Simulation summary

| Crystal | Symmetry | Functional | Result |
|---|---|---|---|
| weberite-type NbNd3O7 | Cmcm, No. 63 | DFT-r2SCAN | occupation n_5d per Nd atom 1.2; occupied Nd 5d band centre relative to the VBM -2.32 eV; occupation n_4d per Nb atom 2.5; occupied Nb 4d band centre relative to the VBM -3.74 eV; occupation n_2p per O atom 4.9; occupied O 2p band centre relative to the VBM -1.89 eV |
| K2MnU3O11 | R-3c | r2SCAN+U | occupation n_3p per K atom 6.0; occupied K 3p band centre relative to the VBM -12.03 eV; occupation n_3d per Mn atom 5.1; occupied Mn 3d band centre relative to the VBM -2.15 eV; occupation n_6d per U atom 1.7; occupied U 6d band centre relative to the VBM -3.86 eV |
| BaMo(PO4)2 | C2/m | r2SCAN+U | occupation n_2p per O atom 5.0; occupied O 2p band centre relative to the VBM -3.91 eV |
| AgSrF4 | I41/a, No. 88 | DFT-r2SCAN | occupation n_4d per Ag atom 9.3; occupied Ag 4d band centre relative to the VBM -2.34 eV; occupation n_2p per F atom 5.7; occupied F 2p band centre relative to the VBM -2.58 eV |
| TaTl2CsO4 | Imm2, No. 44 | DFT-r2SCAN | occupation n_5d per Ta atom 2.6; occupied Ta 5d band centre relative to the VBM -2.97 eV; occupation n_2p per O atom 4.9; occupied O 2p band centre relative to the VBM -1.95 eV |
| Sr8CuZn2 | P-1 | DFT-r2SCAN | occupation n_3d per Cu atom 9.9; occupied Cu 3d band centre relative to the VBM -3.08 eV; occupation n_3d per Zn atom 10; occupied Zn 3d band centre relative to the VBM -7.33 eV |
| ordered Sc2Ga2.5Al0.5 | P4/m, No. 83 | DFT-r2SCAN | occupation n_3p per Al atom 2.3; occupied Al 3p band center relative to the Fermi level -3.13 eV |
| YBaLiCl6 | P-31c, No. 163 | r2SCAN+rVV10 | occupation n_5p per Ba atom 6.0; occupied Ba 5p band centre relative to the VBM -10.30 eV; occupation n_4d per Y atom 1.6; occupation n_3p per Cl atom 5.6; occupied Cl 3p band centre relative to the VBM -0.96 eV |
| AuRuHf2 | P4/mmm, No. 123 | DFT-r2SCAN | occupation n_5d per Hf atom 3.0; occupied Hf 5d band center relative to the Fermi level -2.91 eV; occupation n_4d per Ru atom 7.4; occupied Ru 4d band center relative to the Fermi level -3.00 eV; occupation n_5d per Au atom 9.5; occupied Au 5d band center relative to the Fermi level -5.43 eV |
| AgLaOTe | P4/nmm, No. 129 | DFT-r2SCAN | occupation n_4d per Ag atom 9.9; occupied Ag 4d band centre relative to the VBM -4.24 eV; occupation n_5d per La atom 1.3; occupied La 5d band centre relative to the VBM -3.81 eV; occupation n_4f per La atom 0.2; occupied La 4f band centre relative to the VBM -2.90 eV |
| GaAu2Ca | P63/mmc, No. 194 | DFT-r2SCAN | occupation n_5d per Au atom 9.7; occupied Au 5d band center relative to the Fermi level -4.82 eV; occupation n_4s per Ga atom 1.5; occupied Ga 4s band center relative to the Fermi level -6.35 eV; occupation n_4p per Ga atom 2.6; occupied Ga 4p band center relative to the Fermi level -3.07 eV |
| Pd3Np | Pm-3m, No. 221 | DFT-r2SCAN | occupation n_6d per Np atom 2.5; occupied Np 6d band center relative to the Fermi level -3.52 eV; occupation n_5f per Np atom 4.0; occupied Np 5f band center relative to the Fermi level -1.58 eV; occupation n_4d per Pd atom 9.2; occupied Pd 4d band center relative to the Fermi level -3.38 eV |
| Ca2Al3O8H3 | Cmce, No. 64 | DFT-r2SCAN | occupation n_3p per Al atom 0.7; occupied Al 3p band centre relative to the VBM -2.84 eV; occupation n_2p per O atom 5.2; occupied O 2p band centre relative to the VBM -1.96 eV; occupation n_1s per H atom 0.3; occupied H 1s band centre relative to the VBM -5.29 eV |
| AuRu4Ti5 | P4/mmm, No. 123 | DFT-r2SCAN | occupation n_3d per Ti atom 2.8; occupied Ti 3d band center relative to the Fermi level -2.56 eV; occupation n_4d per Ru atom 7.4; occupied Ru 4d band center relative to the Fermi level -3.05 eV; occupation n_5d per Au atom 9.6; occupied Au 5d band center relative to the Fermi level -5.25 eV |
| C15H8BrNS2 | P-1 | r2SCAN+rVV10 | occupation n_2p per C atom 2.8; occupied C 2p band centre relative to the VBM -5.40 eV; occupation n_1s per H atom 0.7; occupied H 1s band centre relative to the VBM -6.45 eV; occupation n_2p per N atom 3.5; occupied N 2p band centre relative to the VBM -4.27 eV |
| IrNi3Ca2 | R-3m, No. 166 | DFT-r2SCAN | occupation n_3d per Ni atom 8.9; occupied Ni 3d band center relative to the Fermi level -1.66 eV; occupation n_5d per Ir atom 8.5; occupied Ir 5d band center relative to the Fermi level -2.62 eV |